| Formula | Case | Method | Remark | Cant angle of the chains from the surface normal [°] |
|---|---|---|---|---|
| (100) face of bare copper | ordered monolayer of the thiol C10H5F17S (R-SH → RS* + ½ H2, R = 1H,1H,2H,2H-perfluorodecyl), molecular coverage 3.16 nm⁻², 1 per periodic cell | rev-vdW-DF2 | this kind of calculation missed its lab check; without the metal adatoms that real thiolates bind; such tilts were far too large | 43 |